Relaxed structures from a DFT study of these cases:
- MoO2Cl2 adsorbed on a full inhibitor layer of isopropanol (bound by iPrOH → C3H7O* + ½ H2; 5.0 per nm²) on bare TiN(100)
- the reaction MoO2Cl2 → MoO2Cl* + Cl* at a full inhibitor layer of isopropanol (bound by iPrOH → C3H7O* + ½ H2; 5.0 per nm²) on bare TiN(100)
- the reaction [C3H7O]* + MoO2Cl2 → Cl* + [C3H7O]MoO2Cl at a full inhibitor layer of isopropanol (bound by iPrOH → C3H7O* + ½ H2; 5.0 per nm²) on bare TiN(100)
- MoO2Cl2 adsorbed on a full inhibitor layer of isopropanol (bound by iPrOH → C3H7O* + ½ H2; 5.0 per nm²), less one molecule per cell, on bare TiN(100)
- the reaction [C3H7O]* + MoO2Cl2 → Cl* + [C3H7O]MoO2Cl at a full inhibitor layer of isopropanol (bound by iPrOH → C3H7O* + ½ H2; 5.0 per nm²), less one molecule per cell, on bare TiN(100)
- the reaction MoO2Cl2 → MoO2Cl2* (between the inhibitors) at a full inhibitor layer of isopropanol (bound by iPrOH → C3H7O* + ½ H2; 5.0 per nm²), less one molecule per cell, on bare TiN(100)

They can include metastable forms and reference structures, such as a clean host or a free molecule. Learned potentials proposed many of the starting structures, and made any amorphous part.

A slab (C24Cl2H56MoN80O10Ti80), relaxed in r2SCAN+rVV10 with the first 80 atoms held:
253
Lattice="13.3585 0 0 0 13.3585 0 0 0 27.5" pbc="T T F"
N 0 0 6
N 6.679 0 6
Ti 4.676 0.668 6
Ti 11.355 0.668 6
N 2.672 1.336 6
N 9.351 1.336 6
Ti 0.668 2.004 6
Ti 7.347 2.004 6
N 5.343 2.672 6
N 12.023 2.672 6
Ti 3.34 3.34 6
Ti 10.019 3.34 6
N 1.336 4.008 6
N 8.015 4.008 6
Ti 6.011 4.676 6
Ti 12.691 4.676 6
N 4.008 5.343 6
N 10.687 5.343 6
Ti 2.004 6.011 6
Ti 8.683 6.011 6
N 0 6.679 6
N 6.679 6.679 6
Ti 4.676 7.347 6
Ti 11.355 7.347 6
N 2.672 8.015 6
N 9.351 8.015 6
Ti 0.668 8.683 6
Ti 7.347 8.683 6
N 5.343 9.351 6
N 12.023 9.351 6
Ti 3.34 10.019 6
Ti 10.019 10.019 6
N 1.336 10.687 6
N 8.015 10.687 6
Ti 6.011 11.355 6
Ti 12.691 11.355 6
N 4.008 12.023 6
N 10.687 12.023 6
Ti 2.004 12.691 6
Ti 8.683 12.691 6
Ti 0 0 8.112
Ti 6.679 0 8.112
N 4.676 0.668 8.112
N 11.355 0.668 8.112
Ti 2.672 1.336 8.112
Ti 9.351 1.336 8.112
N 0.668 2.004 8.112
N 7.347 2.004 8.112
Ti 5.343 2.672 8.112
Ti 12.023 2.672 8.112
N 3.34 3.34 8.112
N 10.019 3.34 8.112
Ti 1.336 4.008 8.112
Ti 8.015 4.008 8.112
N 6.011 4.676 8.112
N 12.691 4.676 8.112
Ti 4.008 5.343 8.112
Ti 10.687 5.343 8.112
N 2.004 6.011 8.112
N 8.683 6.011 8.112
Ti 0 6.679 8.112
Ti 6.679 6.679 8.112
N 4.676 7.347 8.112
N 11.355 7.347 8.112
Ti 2.672 8.015 8.112
Ti 9.351 8.015 8.112
N 0.668 8.683 8.112
N 7.347 8.683 8.112
Ti 5.343 9.351 8.112
Ti 12.023 9.351 8.112
N 3.34 10.019 8.112
N 10.019 10.019 8.112
Ti 1.336 10.687 8.112
Ti 8.015 10.687 8.112
N 6.011 11.355 8.112
N 12.691 11.355 8.112
Ti 4.008 12.023 8.112
Ti 10.687 12.023 8.112
N 2.004 12.691 8.112
N 8.683 12.691 8.112
N 6.68 0.001 10.229
N 13.353 0.007 10.233
Ti 11.345 0.647 10.219
Ti 4.683 0.717 10.213
N 2.669 1.329 10.229
N 9.351 1.345 10.247
Ti 0.677 2.01 10.221
Ti 7.358 2.02 10.244
N 12.021 2.669 10.238
Ti 3.335 3.346 10.231
Ti 10.007 3.333 10.238
N 8.017 4.014 10.229
Ti 6.017 4.669 10.244
Ti 12.699 4.683 10.224
N 4.014 5.351 10.238
Ti 2.005 6.012 10.242
Ti 8.685 6.007 10.237
N 0.006 6.686 10.235
Ti 11.359 7.337 10.241
Ti 4.689 7.371 10.241
N 9.351 8.02 10.236
Ti 0.671 8.701 10.244
Ti 7.32 8.657 10.219
Ti 3.34 9.973 10.232
Ti 10.047 10.03 10.213
N 8.021 10.691 10.232
Ti 6.003 11.324 10.206
N 3.998 12.025 10.244
N 10.68 12.024 10.232
Ti 1.962 12.673 10.212
Ti 8.709 12.737 10.204
N 5.348 2.681 10.265
N 1.338 4.009 10.26
N 10.689 5.34 10.264
N 6.678 6.674 10.268
N 2.671 8.006 10.273
N 12.026 9.347 10.269
N 5.343 9.351 10.266
N 1.338 10.682 10.264
Ti 12.687 11.349 10.334
Ti 6.681 0.026 12.198
Ti 2.675 1.342 12.223
Ti 12.02 2.678 12.21
Ti 8.013 4.013 12.244
Ti 4.023 5.314 12.23
Ti 13.355 6.673 12.246
Ti 9.369 7.997 12.237
Ti 7.99 10.702 12.208
Ti 4.015 12.021 12.207
N 4.67 0.659 12.314
N 11.335 0.702 12.298
N 0.664 2.002 12.311
N 7.355 1.999 12.344
N 3.35 3.335 12.328
N 10.025 3.327 12.322
N 6.012 4.669 12.333
N 12.7 4.664 12.32
N 2.01 5.986 12.298
N 8.677 6.022 12.319
N 11.353 7.324 12.333
N 4.681 7.351 12.32
N 0.663 8.673 12.317
N 7.364 8.699 12.298
N 3.368 10.011 12.305
N 9.997 10.011 12.277
N 6.015 11.394 12.293
N 12.677 11.376 12.3
N 2.025 12.702 12.313
N 8.661 12.703 12.321
Ti 1.329 10.674 12.439
Ti 12.013 9.369 12.532
Ti 10.649 12.018 12.481
Ti 0.015 0.015 12.559
Ti 5.337 2.649 12.617
Ti 1.336 3.993 12.617
Ti 10.7 5.338 12.57
Ti 6.68 6.71 12.592
Ti 2.686 7.985 12.614
Ti 5.354 9.393 12.581
Ti 9.372 1.333 12.728
H 0.272 6.083 14.328
H 9.107 8.754 14.299
O 10.757 11.878 14.303
O 5.353 2.513 14.428
H 8.279 3.558 14.392
O 1.39 3.894 14.409
O 10.611 5.254 14.376
O 6.602 6.744 14.409
O 2.55 7.753 14.391
O 5.548 9.601 14.365
Mo 12.613 11.378 14.385
O 13.25 13.225 14.352
O 9.438 1.315 14.518
H 4.02 5.708 14.515
O 11.834 9.425 14.545
H 8.226 10.501 14.454
H 2.847 1.609 14.631
H 5.579 13.2 14.62
H 10.139 7.291 14.661
H 13.287 7.82 14.81
Cl 1.575 10.672 14.841
H 7.064 11.811 14.82
H 8.069 5.284 14.919
C 9.737 8.234 15.032
H 5.313 4.604 15.076
C 0.398 6.877 15.081
H 1.146 1.326 15.151
H 11.894 1.678 15.204
H 10.448 3.438 15.233
C 8.515 4.32 15.153
C 7.476 10.87 15.17
H 7.012 1.776 15.328
C 4.757 5.508 15.307
C 2.087 1.813 15.401
C 10.016 4.429 15.357
C 1.867 7.053 15.413
H 5.081 7.614 15.435
C 5.93 1.801 15.504
H 2.303 6.052 15.472
C 5.676 6.696 15.479
C 6.399 9.831 15.46
C 5.413 0.374 15.562
C 1.924 3.308 15.579
C 10.835 9.14 15.556
H 10.148 13.133 15.619
H 2.914 3.753 15.735
H 6.916 8.889 15.666
H 4.342 0.345 15.762
C 9.974 0.84 15.767
H 9.051 7.982 15.844
H 10.412 10.112 15.82
H 13.221 6.472 15.939
C 11.313 1.482 16.107
H 8.038 3.926 16.052
H 8.064 11.073 16.07
H 4.176 5.344 16.217
H 2.463 1.36 16.322
H 4.962 11.106 16.442
H 5.925 13.185 16.354
H 0.034 3.213 16.604
H 8.066 0.446 16.717
H 11.895 0.771 16.695
H 11.198 2.4 16.684
C 10.347 4.956 16.743
H 11.621 7.455 16.664
C 2.074 7.753 16.747
C 5.547 10.212 16.662
C 5.645 2.501 16.826
H 6.05 3.511 16.846
C 1.029 3.632 16.764
C 6.392 6.612 16.824
C 11.461 8.523 16.796
H 1.61 8.738 16.75
Cl 12.444 11.627 16.806
C 8.979 1.014 16.897
H 0.94 4.71 16.901
H 11.426 5.064 16.861
H 9.876 5.925 16.913
H 7.144 7.393 16.932
H 3.141 7.873 16.942
H 4.846 9.41 16.892
H 4.568 2.561 16.994
H 6.886 5.649 16.952
H 12.398 9.015 17.041
H 8.719 2.064 17.055
H 9.987 4.262 17.507
H 6.168 10.398 17.541
H 6.09 1.936 17.647
H 5.666 6.732 17.631
H 1.641 7.155 17.553
H 10.782 8.665 17.641
H 1.441 3.201 17.678
H 9.437 0.636 17.814

A slab (C24Cl2H56MoN80O10Ti80), relaxed in r2SCAN+rVV10 with the first 80 atoms held:
253
Lattice="13.3585 0 0 0 13.3585 0 0 0 27.5" pbc="T T F"
N 0 0 6
N 6.679 0 6
Ti 4.676 0.668 6
Ti 11.355 0.668 6
N 2.672 1.336 6
N 9.351 1.336 6
Ti 0.668 2.004 6
Ti 7.347 2.004 6
N 5.343 2.672 6
N 12.023 2.672 6
Ti 3.34 3.34 6
Ti 10.019 3.34 6
N 1.336 4.008 6
N 8.015 4.008 6
Ti 6.011 4.676 6
Ti 12.691 4.676 6
N 4.008 5.343 6
N 10.687 5.343 6
Ti 2.004 6.011 6
Ti 8.683 6.011 6
N 0 6.679 6
N 6.679 6.679 6
Ti 4.676 7.347 6
Ti 11.355 7.347 6
N 2.672 8.015 6
N 9.351 8.015 6
Ti 0.668 8.683 6
Ti 7.347 8.683 6
N 5.343 9.351 6
N 12.023 9.351 6
Ti 3.34 10.019 6
Ti 10.019 10.019 6
N 1.336 10.687 6
N 8.015 10.687 6
Ti 6.011 11.355 6
Ti 12.691 11.355 6
N 4.008 12.023 6
N 10.687 12.023 6
Ti 2.004 12.691 6
Ti 8.683 12.691 6
Ti 0 0 8.112
Ti 6.679 0 8.112
N 4.676 0.668 8.112
N 11.355 0.668 8.112
Ti 2.672 1.336 8.112
Ti 9.351 1.336 8.112
N 0.668 2.004 8.112
N 7.347 2.004 8.112
Ti 5.343 2.672 8.112
Ti 12.023 2.672 8.112
N 3.34 3.34 8.112
N 10.019 3.34 8.112
Ti 1.336 4.008 8.112
Ti 8.015 4.008 8.112
N 6.011 4.676 8.112
N 12.691 4.676 8.112
Ti 4.008 5.343 8.112
Ti 10.687 5.343 8.112
N 2.004 6.011 8.112
N 8.683 6.011 8.112
Ti 0 6.679 8.112
Ti 6.679 6.679 8.112
N 4.676 7.347 8.112
N 11.355 7.347 8.112
Ti 2.672 8.015 8.112
Ti 9.351 8.015 8.112
N 0.668 8.683 8.112
N 7.347 8.683 8.112
Ti 5.343 9.351 8.112
Ti 12.023 9.351 8.112
N 3.34 10.019 8.112
N 10.019 10.019 8.112
Ti 1.336 10.687 8.112
Ti 8.015 10.687 8.112
N 6.011 11.355 8.112
N 12.691 11.355 8.112
Ti 4.008 12.023 8.112
Ti 10.687 12.023 8.112
N 2.004 12.691 8.112
N 8.683 12.691 8.112
N 13.357 0.005 10.241
Ti 4.682 0.688 10.232
Ti 11.318 0.679 10.214
N 2.672 1.335 10.232
Ti 7.356 2.006 10.232
Ti 0.688 2.052 10.215
N 12.025 2.672 10.231
Ti 3.348 3.348 10.24
Ti 10.023 3.343 10.234
N 8.013 4.009 10.239
Ti 5.999 4.679 10.241
Ti 12.682 4.68 10.235
N 4.01 5.356 10.242
Ti 2.004 5.975 10.243
Ti 8.682 6.008 10.228
N 0.01 6.683 10.243
Ti 11.36 7.332 10.226
Ti 4.712 7.361 10.24
N 9.344 8.013 10.234
Ti 0.641 8.712 10.232
Ti 7.307 8.656 10.212
Ti 3.353 10.024 10.243
Ti 10.052 10.004 10.209
N 1.342 10.685 10.247
N 8.018 10.685 10.231
Ti 5.974 11.335 10.217
Ti 12.692 11.32 10.206
N 10.685 12.023 10.222
Ti 2.023 12.664 10.221
Ti 8.685 12.726 10.21
N 6.675 13.355 10.235
N 9.345 1.346 10.263
N 5.347 2.674 10.266
N 1.339 4.014 10.271
N 10.685 5.342 10.264
N 6.683 6.67 10.266
N 2.67 8.012 10.273
N 12.02 9.339 10.264
N 5.339 9.351 10.276
N 4.006 12.03 10.259
Ti 6.688 0.001 12.219
Ti 2.666 1.343 12.226
Ti 12.023 2.669 12.212
Ti 8.017 4.002 12.222
Ti 4.012 5.336 12.25
Ti 0.008 6.68 12.23
Ti 9.35 8.004 12.207
Ti 8.019 10.691 12.202
Ti 10.685 12.023 12.199
Ti 0.016 13.356 12.209
N 4.678 0.659 12.325
N 11.358 0.661 12.309
N 0.656 1.993 12.327
N 7.363 1.998 12.338
N 3.348 3.339 12.34
N 10.022 3.337 12.338
N 6.016 4.665 12.321
N 12.701 4.673 12.334
N 8.681 6.01 12.33
N 11.349 7.335 12.321
Ti 2.682 8.052 12.26
N 7.367 8.672 12.297
N 3.336 10.01 12.345
N 9.999 10.018 12.321
Ti 1.284 10.7 12.336
N 6.03 11.378 12.268
N 12.656 11.37 12.276
N 1.987 12.722 12.296
N 8.683 12.679 12.343
N 2.003 6.026 12.366
N 4.676 7.361 12.362
N 0.661 8.68 12.362
Ti 3.98 12.014 12.395
Ti 5.378 9.372 12.543
Ti 9.368 1.321 12.621
Ti 5.344 2.652 12.589
Ti 1.333 3.999 12.625
Ti 10.688 5.347 12.628
Ti 6.69 6.671 12.636
Ti 11.991 9.352 12.594
H 7.736 10.079 14.192
O 9.517 1.2 14.448
O 5.414 2.523 14.395
O 1.44 3.873 14.43
O 10.669 5.273 14.414
O 11.8 9.414 14.383
O 5.733 9.676 14.371
O 3.847 11.913 14.444
H 3.881 5.845 14.465
O 6.618 6.604 14.454
H 12.169 0.739 14.578
H 2.333 1.151 14.594
H 6.104 12.234 14.606
Cl 0.944 11.205 14.732
H 6.731 1.047 14.919
H 5.092 4.602 14.948
C 6.898 10.235 14.922
H 9.96 10.025 14.983
H 10.152 12.686 14.981
H 0.527 8.006 15.066
H 7.814 12.176 15.091
H 3.239 3.307 15.197
H 10.218 3.466 15.226
C 4.609 5.535 15.233
H 10.007 7.565 15.172
C 6.829 11.729 15.241
H 0.771 1.548 15.333
C 10.19 0.367 15.37
C 1.847 1.699 15.415
C 6.099 1.809 15.404
C 2.175 3.183 15.428
O 2.909 9.08 15.361
C 10.858 9.551 15.418
C 11.643 0.785 15.532
H 7.705 3.243 15.468
H 12.652 3.966 15.544
C 5.65 6.613 15.492
H 5.187 7.608 15.485
C 10.546 4.462 15.564
H 2.781 7.089 15.642
H 4.444 0.476 15.771
H 7.664 8.451 15.828
Mo 3.325 10.861 15.773
H 11.691 1.809 15.903
H 8.614 5.334 15.917
C 10.5 8.173 15.935
C 6.996 2.769 16.149
H 4.013 5.347 16.127
C 0.892 7.969 16.094
C 2.402 7.979 16.147
C 7.361 9.449 16.132
H 11.765 11.384 16.112
H 12.167 0.139 16.239
C 11.902 4.36 16.232
H 11.414 7.649 16.223
C 5.103 1.138 16.33
H 2.194 1.212 16.326
H 6.524 11.887 16.273
C 9.493 5.04 16.491
C 11.388 10.45 16.523
H 8.441 0.164 16.644
H 6.38 3.533 16.621
H 12.23 5.352 16.552
H 0.52 7.061 16.574
H 0.487 8.838 16.612
H 8.208 9.955 16.601
C 9.5 0.403 16.724
H 1.905 4.88 16.737
H 4.501 1.897 16.836
C 1.881 3.791 16.793
H 9.843 8.238 16.803
H 7.558 2.255 16.927
H 6.689 5.353 16.911
C 6.29 6.361 16.852
H 6.549 9.391 16.856
O 4.617 10.712 16.854
H 9.873 5.918 17.014
H 5.619 0.55 17.091
H 11.849 3.719 17.116
H 7.1 7.054 17.062
H 12.204 9.971 17.064
H 9.603 1.401 17.157
H 0.897 3.49 17.155
H 9.194 4.3 17.236
H 10.587 10.665 17.234
H 9.97 13.046 17.402
H 2.626 3.459 17.52
Cl 2.143 11.963 17.464
H 5.537 6.472 17.635
C 2.938 8.033 17.563
H 4.023 8.128 17.572
H 2.659 7.122 18.097
H 2.516 8.887 18.101

A slab (C21ClH49N80O7Ti80), relaxed in r2SCAN+rVV10 with the first 80 atoms held:
238
Lattice="13.3585 0 0 0 13.3585 0 0 0 27.5" pbc="T T F"
N 0 0 6
N 6.679 0 6
Ti 4.676 0.668 6
Ti 11.355 0.668 6
N 2.672 1.336 6
N 9.351 1.336 6
Ti 0.668 2.004 6
Ti 7.347 2.004 6
N 5.343 2.672 6
N 12.023 2.672 6
Ti 3.34 3.34 6
Ti 10.019 3.34 6
N 1.336 4.008 6
N 8.015 4.008 6
Ti 6.011 4.676 6
Ti 12.691 4.676 6
N 4.008 5.343 6
N 10.687 5.343 6
Ti 2.004 6.011 6
Ti 8.683 6.011 6
N 0 6.679 6
N 6.679 6.679 6
Ti 4.676 7.347 6
Ti 11.355 7.347 6
N 2.672 8.015 6
N 9.351 8.015 6
Ti 0.668 8.683 6
Ti 7.347 8.683 6
N 5.343 9.351 6
N 12.023 9.351 6
Ti 3.34 10.019 6
Ti 10.019 10.019 6
N 1.336 10.687 6
N 8.015 10.687 6
Ti 6.011 11.355 6
Ti 12.691 11.355 6
N 4.008 12.023 6
N 10.687 12.023 6
Ti 2.004 12.691 6
Ti 8.683 12.691 6
Ti 0 0 8.112
Ti 6.679 0 8.112
N 4.676 0.668 8.112
N 11.355 0.668 8.112
Ti 2.672 1.336 8.112
Ti 9.351 1.336 8.112
N 0.668 2.004 8.112
N 7.347 2.004 8.112
Ti 5.343 2.672 8.112
Ti 12.023 2.672 8.112
N 3.34 3.34 8.112
N 10.019 3.34 8.112
Ti 1.336 4.008 8.112
Ti 8.015 4.008 8.112
N 6.011 4.676 8.112
N 12.691 4.676 8.112
Ti 4.008 5.343 8.112
Ti 10.687 5.343 8.112
N 2.004 6.011 8.112
N 8.683 6.011 8.112
Ti 0 6.679 8.112
Ti 6.679 6.679 8.112
N 4.676 7.347 8.112
N 11.355 7.347 8.112
Ti 2.672 8.015 8.112
Ti 9.351 8.015 8.112
N 0.668 8.683 8.112
N 7.347 8.683 8.112
Ti 5.343 9.351 8.112
Ti 12.023 9.351 8.112
N 3.34 10.019 8.112
N 10.019 10.019 8.112
Ti 1.336 10.687 8.112
Ti 8.015 10.687 8.112
N 6.011 11.355 8.112
N 12.691 11.355 8.112
Ti 4.008 12.023 8.112
Ti 10.687 12.023 8.112
N 2.004 12.691 8.112
N 8.683 12.691 8.112
N 13.353 0.004 10.246
Ti 4.688 0.708 10.215
Ti 11.325 0.671 10.221
N 2.671 1.331 10.228
Ti 7.357 2.006 10.226
Ti 0.688 2.054 10.212
N 12.023 2.67 10.234
Ti 3.343 3.348 10.236
Ti 10.022 3.348 10.23
N 8.013 4.011 10.238
Ti 5.996 4.675 10.237
Ti 12.68 4.678 10.23
N 4.009 5.356 10.24
Ti 1.999 5.967 10.236
Ti 8.679 6.014 10.23
N 0.007 6.684 10.241
Ti 11.356 7.333 10.226
Ti 4.718 7.362 10.228
N 9.344 8.017 10.242
Ti 0.637 8.724 10.222
Ti 7.311 8.659 10.215
Ti 3.345 10.01 10.214
Ti 10.054 10.009 10.226
N 8.023 10.683 10.247
Ti 5.997 11.321 10.216
Ti 12.695 11.321 10.217
N 4.009 12.031 10.234
N 10.689 12.021 10.233
Ti 1.995 12.66 10.216
Ti 8.691 12.723 10.216
N 6.676 13.352 10.234
N 9.349 1.346 10.266
N 5.346 2.678 10.266
N 1.336 4.012 10.269
N 10.683 5.344 10.263
N 6.682 6.671 10.27
N 2.665 8.003 10.254
N 5.34 9.35 10.264
N 12.019 9.343 10.27
N 1.341 10.684 10.263
Ti 6.686 0.007 12.215
Ti 2.672 1.341 12.215
Ti 12.021 2.669 12.216
Ti 8.011 4.008 12.221
Ti 4.003 5.333 12.248
Ti 0.005 6.671 12.226
Ti 2.67 8.04 12.224
Ti 9.353 8.011 12.221
Ti 8.005 10.687 12.216
Ti 3.993 12.014 12.218
Ti 10.685 12.027 12.221
Ti 0.017 13.353 12.216
N 4.672 0.649 12.328
N 11.37 0.667 12.338
N 0.658 1.992 12.32
N 7.355 2.003 12.328
N 3.343 3.336 12.339
N 10.019 3.344 12.335
N 6.009 4.663 12.318
N 12.7 4.672 12.331
N 8.673 6.016 12.332
N 11.35 7.335 12.316
N 4.662 7.356 12.333
N 0.67 8.673 12.344
N 7.359 8.686 12.327
N 3.337 10.016 12.283
N 10.002 10.023 12.346
N 6.019 11.373 12.332
N 12.688 11.372 12.322
N 2.006 12.716 12.316
N 8.679 12.674 12.341
N 1.999 6.02 12.359
Ti 1.333 10.703 12.442
Ti 9.355 1.336 12.57
Ti 5.341 2.656 12.569
Ti 1.33 3.992 12.627
Ti 10.684 5.351 12.617
Ti 6.675 6.676 12.625
Ti 12.023 9.348 12.597
Ti 5.337 9.37 12.565
O 9.449 1.199 14.407
O 5.407 2.506 14.393
O 1.415 3.835 14.434
O 10.663 5.298 14.404
H 3.758 5.96 14.442
O 6.536 6.597 14.434
O 11.89 9.371 14.385
O 5.332 9.564 14.366
H 2.137 1.077 14.592
H 10.628 12.884 14.622
H 6.751 0.995 14.743
Cl 1.552 10.853 14.788
H 7.937 10.037 14.912
H 4.889 4.64 14.957
H 9.755 7.936 15.113
H 10.273 10.366 15.11
H 5.89 11.397 15.055
C 10.041 0.242 15.243
H 3.171 3.184 15.231
H 10.193 3.473 15.174
C 4.464 5.613 15.213
H 4.417 0.215 15.302
C 6.047 1.642 15.303
H 8.27 12.381 15.265
H 0.611 1.546 15.352
C 1.696 1.641 15.424
C 2.097 3.111 15.443
C 5.841 10.352 15.411
C 10.49 4.47 15.535
C 5.564 6.634 15.463
H 5.13 7.638 15.453
C 11.041 9.657 15.465
H 11.749 1.498 15.63
H 12.591 3.993 15.597
H 7.616 3.051 15.726
C 7.244 9.873 15.746
H 8.5 5.238 15.784
C 10.363 8.376 15.912
H 7.229 8.801 15.936
C 5.031 0.769 16.016
C 8.974 12.813 15.978
H 3.85 5.49 16.106
C 11.015 0.916 16.192
H 11.122 7.64 16.179
H 12.34 11.206 16.216
H 2.028 1.135 16.331
C 6.858 2.485 16.268
C 11.815 4.373 16.264
H 3.897 10.571 16.313
C 9.378 5.034 16.397
H 4.372 1.386 16.632
H 12.127 5.362 16.61
C 4.908 10.288 16.609
C 11.843 10.306 16.58
H 7.643 10.392 16.619
H 9.423 12.006 16.559
H 5.536 0.051 16.665
H 8.423 0.107 16.657
H 11.543 0.179 16.801
H 6.191 3.181 16.783
C 1.81 3.724 16.808
H 1.863 4.812 16.757
C 6.214 6.377 16.815
H 9.713 8.553 16.772
H 10.473 1.598 16.852
H 6.545 5.342 16.896
H 9.688 5.968 16.868
H 12.619 9.621 16.927
H 7.358 1.871 17.019
H 7.081 7.02 16.967
H 4.882 9.275 17.017
H 11.734 3.713 17.131
H 0.817 3.448 17.162
H 9.102 4.326 17.183
H 11.194 10.561 17.421
H 5.252 10.963 17.396
H 2.543 3.371 17.537
H 5.494 6.573 17.613
